Calculated properties

Task: estimate the PBEsol ΔSCF on r²SCAN+rVV10 geometries result for an F atom (bonded to Hf; F-Hf 1.94 Å; one of 2 alike) of intact adsorbed HfF4 on amorphous SiO2 with 4.1 Si-CH3 per nm² (coverage 0.69 per nm²) (remark: its lab check passed, but had no case like this; one small patch, and a learned potential made the glass).
Answer: core-level F 1s binding energy (from the vacuum level of the adsorbate-free surface, calibrated to one measured line) 689.28 eV

Task: estimate the optB88-vdW//PBE0-D3(BJ) result for the gas-phase reaction BH2N(C(CH3)(NCH3))(CH3) → BHN(C(CH3)(NCH3))(CH3) + H (remark: not checked against measurements).
Answer: reaction enthalpy at 298 K 354.4 kJ/mol

Task: estimate the RPBE + dilute-defect thermodynamics result for calcium monosilicide (CaSi) (Cmcm, no. 63) (0.2 at.% excess Si) (remark: the same calculation in r2SCAN missed its lab check on diffusion in compounds).
Answer: effective activation energy at 300 °C of diffusion by the Ca vacancy, formation plus migration (along a) 1.40 eV and effective activation energy at 300 °C of diffusion by the Ca interstitial, formation plus migration (along a) 5.37 eV

Task: estimate the ωB97M-V/SMD//B3LYP-D4 result for silicon–fluorine bond scission in SiH3-F on reaction with OH⁻ under aqueous conditions (3 further explicit waters, etchant at 1 mol/L, associative path) (remark: this method missed its lab check; no saddle was found, so a constrained structure stands in for it; in ωB97M-V/SMD it lies below a neighboring minimum, so is no barrier from that side).
Answer: Gibbs energy of the first transition state relative to the separated reactants (Si-O forms and H transfer, 25 °C) 29.5 kJ/mol